{"compound": "orthorhombic GeMgSbY₂", "space_group": "Pmc2₁", "method": "DFT (PBEsol)", "density of states within about 0.4 eV of the Fermi level [states/eV per atom]": 0.423, "energy of mixing from MgY2Ge2 and MgY2Sb2 in the P4/mbm structure [meV/atom]": 55.47}